First-principles data

gaseous TiF2(OH)2, name: difluorodihydroxotitanium by binary-encounter-Bethe (BEB) theory on G0W0 levels//ωB97X-D3(BJ) (remark: not checked against measurements) => total EI cross section (15 eV) 0.376 Å², total EI cross section (20 eV) 2.11 Å², total EI cross section (30 eV) 5.00 Å², total EI cross section (50 eV) 7.95 Å², total EI cross section (70 eV) 9.16 Å², total EI cross section (100 eV) 9.64 Å²
gaseous [ZnF2]2, name: zinc difluoride dimer by binary-encounter-Bethe (BEB) theory on G0W0 levels//ωB97X-D3(BJ) (remark: not checked against measurements) => total EI cross section (15 eV) 0.164 Å², total EI cross section (20 eV) 1.50 Å², total EI cross section (30 eV) 4.33 Å², total EI cross section (50 eV) 7.57 Å², total EI cross section (70 eV) 9.09 Å², total EI cross section (100 eV) 10.0 Å²
gaseous GeH3F, name: fluorogermane by binary-encounter-Bethe (BEB) theory on G0W0 levels//ωB97X-D3(BJ) (remark: not checked against measurements) => total EI cross section (15 eV) 0.314 Å², total EI cross section (20 eV) 1.45 Å², total EI cross section (30 eV) 3.28 Å², total EI cross section (50 eV) 4.82 Å², total EI cross section (70 eV) 5.25 Å², total EI cross section (100 eV) 5.23 Å²
gaseous SiF3Cl, name: chlorotrifluorosilane by binary-encounter-Bethe (BEB) theory on G0W0 levels//ωB97X-D3(BJ) (remark: not checked against measurements) => total EI cross section (15 eV) 0.215 Å², total EI cross section (20 eV) 1.44 Å², total EI cross section (30 eV) 4.17 Å², total EI cross section (50 eV) 6.98 Å², total EI cross section (70 eV) 8.02 Å², total EI cross section (100 eV) 8.34 Å²